{"compound": "Si(001)-(2×1):H surface, apart from the reacting sites", "system": "reaction SiH4(g) → SiH3* + H* (dissociative adsorption; SiH3 goes to the Ge atom and H to the Si atom) at the two atoms of one dimer (bare Si and bare Ge), lateral cell area of 2.36 nm²", "method": "r2SCAN+rVV10", "interatomic distance of the newly created Si-Ge bond in the reaction product [angstrom]": 2.37, "interatomic distance of the newly created H-Si bond in the reaction product [angstrom]": 1.49}